Sb(0001) on Si-ended CoSi(111) (FeSi structure)
functional: r2SCAN+rVV10
work of adhesion (at most twice the metal's surface energy): 0.43 J/m²

Ca(111)/Y-terminated YB2(0001) stack
functional: r2SCAN+rVV10
work of adhesion (at most twice the metal's surface energy): 1.26 J/m²
spacing: 3.35 Å

Cd(0001)/Al-terminated Nb2AlC(0001) stack
functional: r2SCAN+rVV10
work of adhesion (at most twice the metal's surface energy): 1.03 J/m²

Zn(0001)/C49-structured TiSi2(010) stack
functional: r2SCAN+rVV10
work of adhesion (at most twice the metal's surface energy): 1.37 J/m²

Ca(111)/B-terminated ScB2(0001) stack
functional: r2SCAN+rVV10
work of adhesion (at most twice the metal's surface energy): 1.01 J/m²

Sb(0001)/diamond-structured C(110) stack
functional: r2SCAN+rVV10
remark: this method failed its lab check
work of adhesion (at most twice the metal's surface energy): 0.48 J/m²
experiment: Sb on C (graphite): work of adhesion = 0.08 J/m² (liquid metal, contact angle)

Pt(111) on Re-ended ReB2(0001) (rhenium diboride structure)
functional: r2SCAN+rVV10
work of adhesion (at most twice the metal's surface energy): 4.68 J/m²

Bi(0001) on B-ended ScB2(0001) (aluminium diboride structure)
functional: r2SCAN+rVV10
work of adhesion (at most twice the metal's surface energy): 0.46 J/m²

Sb(0001)/Sn-terminated Ti2SnC(0001) stack
functional: r2SCAN+rVV10
work of adhesion (at most twice the metal's surface energy): 0.44 J/m²

Au(111)/Mo-terminated MoB2(0001) stack
functional: r2SCAN+rVV10
work of adhesion (at most twice the metal's surface energy): 2.78 J/m²

Sb(0001)/MoSi2(101) stack
functional: r2SCAN+rVV10
work of adhesion (at most twice the metal's surface energy): 0.47 J/m²